Simulation summary

We ran r2SCAN on the (101) surface of BaCo2B2 (space group I4/mmm) (13.7 Å film) and found that its near-Fermi-level density of states (DOS, window half-width ≈ 0.2 eV) is 0.426 states/eV per atom.